Computed values

With r²SCAN, we obtain for BaSi(PO4)2 (space group C2/m) a magnetization M of 0.00 μB per atom. With r²SCAN, we obtain for YWN3 (space group R-3) a bulk modulus of 189 GPa.